DFT results

DFT (r2SCAN) gives Si_i at the C-terminated core of the Lomer dislocation in CSi (#216) (Burgers vector 1/2⟨110⟩, line along ⟨110⟩, glide plane (001), core structure: 5/7 ring, one defect per 12.3 Å of line) (remark: this method missed its lab check in Si; may be much too strong, as the cell's other dislocations add to the shear; an electronic state is unsure; the crystal between the cell's cores is strongly sheared) a segregation energy from the bulk (charge state +3) to the dislocation core (charge state 0), Fermi level at mid-gap, sign chosen so that positive means attraction of 4.02 eV, a segregation energy to the dislocation for charge state +2, sign chosen so that positive means attraction of 3.85 eV, a segregation energy to the dislocation for charge state +1, sign chosen so that positive means attraction of 4.51 eV and a segregation energy to the dislocation for charge state 0, sign chosen so that positive means attraction of 5.56 eV.
RPBE on PBEsol geometries predicts that S on Rh's site at the 1/2⟨110⟩ edge dislocation in Rh (Fm-3m) (Burgers vector 1/2⟨110⟩, line along ⟨112⟩, glide plane (111), one defect per 9.3 Å of line) (remark: the same calculation in r2SCAN missed its lab check in other metals) has an Eb to the dislocation, positive if attractive of 0.84 eV.
HSE06 on r²SCAN geometries predicts that Si-site Ru at a full 60° dislocation in Si (#227) (Burgers vector 1/2⟨110⟩, line along ⟨110⟩, glide plane (111), core structure: glide set, with a 5/7 ring and its core atoms paired along the line, one defect per 15.4 Å of line) (remark: the same calculation in r2SCAN missed its lab check) has a binding energy to the dislocation (positive = attractive) at a Fermi level 0.23 eV above the VBM of 0.85 eV and a binding energy to the dislocation (positive = attractive) at a Fermi level 0.73 eV above the VBM of 0.85 eV.
DFT (r2SCAN) gives F interstitial at an a-type TED in GaN (#186) (Burgers vector 1/3⟨11-20⟩, line along [0001], glide plane (1-100), core structure: 8 ring, one defect per 10.4 Å of line) (remark: this method missed its lab check in Si; the clean core has a lower form, which was corrected for; the core shifts or is rebuilt, so it depends on the defects' spacing) a segregation energy to the dislocation for charge state -1, sign chosen so that positive means attraction of 3.83 eV, a segregation energy to the dislocation for charge state +1, sign chosen so that positive means attraction of 4.58 eV and a segregation energy to the dislocation for charge state 0, sign chosen so that positive means attraction of 4.50 eV.
RPBE on PBEsol geometries predicts that Os substituting for Ru at the basal ⟨a⟩ edge dislocation in Ru (#194) (1/3⟨11-20⟩(0001) slip system, line direction ξ = ⟨1-100⟩, 1 defect per 9.3 Å of line length) (remark: the same calculation in r2SCAN missed its lab check in other metals) has an Eb to the dislocation, positive if attractive of 0.03 eV.
dielectric-dependent r²SCAN hybrid on r²SCAN geometries predicts that O_Sb at the Ga core of the 30° Shockley partial dislocation in GaSb (#216) (Burgers vector 1/6⟨112⟩, line along ⟨110⟩, glide plane (111), core structure: glide set, with its core atoms paired along the line, one defect per 17.3 Å of line) (remark: the same calculation in r2SCAN missed its lab check in Si; includes the potential of a charged line, which depends on the cell; an electronic state is unsure) has a segregation energy from the bulk (charge state -1) to the dislocation core (charge state +1), Fermi level at mid-gap, sign chosen so that positive means attraction of 1.02 eV.
r²SCAN on RPBE geometries gives Nb_Co at the prismatic ⟨a⟩ edge dislocation in Co (#194) (b = 1/3⟨11-20⟩, line direction [0001], slip plane (1-100), one defect per 8.2 Å of dislocation line) (remark: this method missed its lab check in other metals; this method wrongly puts fcc cobalt below hcp) an Eb to the dislocation, positive if attractive of 1.39 eV.
DFT (r2SCAN) gives Fe_Ga at the As core of the vacancy-type Frank partial in AsGa (#216) (b = 1/3⟨111⟩, line direction ⟨110⟩, stacking fault on (111), lowest-energy core structure found, one defect per 16.0 Å of dislocation line) (remark: this method missed its lab check in Si; includes the potential of a charged line, which depends on the cell) a segregation energy to the dislocation for charge state -1, sign chosen so that positive means attraction of 0.54 eV.
RPBE on PBEsol geometries gives substitutional Re on the Ta site at the 1/2⟨111⟩ 71° mixed dislocation in Ta (#229) (slip vector 1/2⟨111⟩ on (110), line sense along ⟨111⟩, one defect per 8.5 Å of dislocation length) (remark: the same calculation in r2SCAN missed its lab check) an Eb to the dislocation, positive if attractive of 0.10 eV.
HSE06 on r²SCAN geometries gives Cu_i at the 30° In-core Shockley partial in InP (#216) (Burgers vector 1/6⟨112⟩, line along ⟨110⟩, glide plane (111), core structure: glide set, with its core atoms paired along the line, one defect per 16.7 Å of line) (remark: the same calculation in r2SCAN missed its lab check in Si; includes the potential of a charged line, which depends on the cell) a segregation energy to the dislocation for charge state +1, sign chosen so that positive means attraction of 0.41 eV.
HSE06 on r²SCAN geometries gives chlorine interstitial at the 90° Shockley partial in Ge (#227) (Burgers vector 1/6⟨112⟩, line along ⟨110⟩, glide plane (111), core structure: glide set, with the single-period reconstruction, one defect per 16.1 Å of line) (remark: the same calculation in r2SCAN missed its lab check in Si; the clean core has a lower form, which was corrected for; the core shifts or is rebuilt, so it depends on the defects' spacing; an electronic state is unsure; may include the metastable core's own relaxation) a binding energy to the dislocation (positive = attractive) at a Fermi level 0.04 eV above the VBM of 1.45 eV and a binding energy to the dislocation (positive = attractive) at a Fermi level 0.61 eV above the VBM of 2.25 eV.
r²SCAN on RPBE geometries gives substitutional Ta (Fe site) at the 1/2⟨111⟩ dislocation of screw character in Fe (#229) (Burgers vector b = 1/2⟨111⟩, ξ = ⟨111⟩, linear defect density of 1 per 7.4 Å) (remark: this method missed its lab check; relaxed with another moment than this method's; functionals differ widely in iron) an Eb to the dislocation, positive if attractive of 0.01 eV.
HSE06 on r²SCAN geometries predicts that Cu replacing Zn at a screw-type threading dislocation with a c-type Burgers vector in OZn (#186) (b = [0001], line direction [0001], lowest-energy core found, one defect every 10.4 Å along the line) (remark: the same calculation in r2SCAN missed its lab check in Si) has a binding energy to the dislocation (positive = attractive) at a Fermi level 0.39 eV above the VBM of 1.79 eV and a binding energy to the dislocation (positive = attractive) at a Fermi level 2.42 eV above the VBM of 1.23 eV.
RPBE on PBEsol geometries predicts that gold replacing platinum at the pure edge (1/2)⟨110⟩ dislocation in Pt (#225) (slip vector 1/2⟨110⟩ on (111), line sense along ⟨112⟩, one defect per 9.6 Å of dislocation length) (remark: the same calculation in r2SCAN missed its lab check in other metals) has an Eb to the dislocation, positive if attractive of 0.29 eV.
r²SCAN on PBEsol geometries predicts that interstitial S at the 1/2⟨110⟩ 60° dislocation in Al (Fm-3m) (Burgers vector 1/2⟨110⟩, line along ⟨110⟩, glide plane (111), one defect per 8.5 Å of line) (remark: this method missed its lab check) has an Eb to the dislocation, positive if attractive of 2.38 eV.
dielectric-dependent r²SCAN hybrid on r²SCAN geometries gives Si on C's site at the Lomer edge dislocation in C (Fd-3m) (Burgers vector 1/2⟨110⟩, line along ⟨110⟩, glide plane (001), core structure: 5/7 ring, one defect per 10.1 Å of line) (remark: the same calculation in r2SCAN missed its lab check in Si; the crystal between the cell's cores is strongly sheared) a segregation energy to the dislocation for charge state 0, sign chosen so that positive means attraction of 4.54 eV.
HSE06 on r²SCAN geometries predicts that silicon on the phosphorus site at the undissociated screw dislocation in GaP (#216) (Burgers vector 1/2⟨110⟩, line along ⟨110⟩, core structure: glide set, reconstructed with a double period, one defect per 15.4 Å of line) (remark: the same calculation in r2SCAN missed its lab check in Si) has a binding energy to the dislocation (positive = attractive) at a Fermi level 0.4 eV above the VBM of 1.45 eV and a binding energy to the dislocation (positive = attractive) at a Fermi level 1.74 eV above the VBM of 0.76 eV.
DFT (r2SCAN) gives substitutional S on the N site at a perfect basal ⟨a⟩ screw dislocation in AlN (#186) (Burgers vector 1/3⟨11-20⟩, line along ⟨11-20⟩, core structure: shuffle set, in the middle of a six-membered ring, one defect per 12.4 Å of line) (remark: this method missed its lab check in Si) a binding energy to the dislocation (positive = attractive) at a Fermi level 0.28 eV above the VBM of 1.23 eV and a binding energy to the dislocation (positive = attractive) at a Fermi level 4.6 eV above the VBM of 2.40 eV.
r²SCAN on PBEsol geometries gives substitutional Ag on the Nb site at the 1/2⟨111⟩ 71° mixed dislocation in Nb (#229) (slip vector 1/2⟨111⟩ on (110), line sense along ⟨111⟩, one defect per 8.5 Å of dislocation length) (remark: this method missed its lab check in other metals; only the best place tried, as it's hardly bound or is repelled) an Eb to the dislocation, positive if attractive of 0.01 eV.
RPBE on PBEsol geometries predicts that Sn_Ti at the prismatic ⟨a⟩ edge dislocation in Ti (#194) (b = 1/3⟨11-20⟩, line direction [0001], slip plane (1-100), one defect per 9.2 Å of dislocation line) (remark: the same calculation in r2SCAN missed its lab check in other metals) has an Eb to the dislocation, positive if attractive of 0.36 eV.
DFT (r2SCAN) gives substitutional Sb on the Al site at the Al-core 90° Shockley partial in AlSb (#216) (Burgers vector 1/6⟨112⟩, line along ⟨110⟩, glide plane (111), core structure: glide set, with the double-period reconstruction, one defect per 17.5 Å of line) (remark: this method missed its lab check in Si; includes the potential of a charged line, which depends on the cell) a segregation energy to the dislocation for charge state +1, sign chosen so that positive means attraction of 1.37 eV and a segregation energy to the dislocation for charge state +2, sign chosen so that positive means attraction of 1.73 eV.
r²SCAN on PBEsol geometries gives Au interstitial at the 1/2⟨110⟩ edge dislocation in Au (#225) (slip vector 1/2⟨110⟩ on (111), line sense along ⟨112⟩, one defect per 10.0 Å of dislocation length) (remark: this method missed its lab check in other metals; may not be converged with the cell's size) an Eb to the dislocation, positive if attractive of 1.92 eV.
r²SCAN on PBEsol geometries gives Ga on Mo's site at the 1/2⟨111⟩ 71° mixed dislocation in Mo (Im-3m) (Burgers vector 1/2⟨111⟩, line along ⟨111⟩, glide plane (110), one defect per 8.1 Å of line) (remark: this method missed its lab check in other metals) an Eb to the dislocation, positive if attractive of 0.70 eV.
HSE06 on r²SCAN geometries predicts that P on S's site at the perfect screw dislocation in ZnS (F-43m) (Burgers vector 1/2⟨110⟩, line along ⟨110⟩, core structure: shuffle set, in the middle of a six-membered ring, one defect per 15.2 Å of line) (remark: the same calculation in r2SCAN missed its lab check in Si) has a binding energy to the dislocation (positive = attractive) at a Fermi level 0.13 eV above the VBM of 1.93 eV and a binding energy to the dislocation (positive = attractive) at a Fermi level 3.19 eV above the VBM of 0.13 eV.